DFT results

[HSE06] AlN, H(i)-Zn(Al) associate, charge +1, spin 1/2, about Cs symmetry, nucleus: Al with 4 N at 1.86 to 1.94 Å, 1.94 Å from the atom with the most spin: quadrupole coupling eQVzz/h of ²⁷Al = 7.90 MHz, field-gradient asymmetry η = 0.58, net spin on the atom (in its Voronoi cell) = 0.000 electrons, net s spin on the atom (in its PAW sphere) = -0.002 electrons, net p spin on the atom (in its PAW sphere) = -0.002 electrons, net d spin on the atom (in its PAW sphere) = 0.004 electrons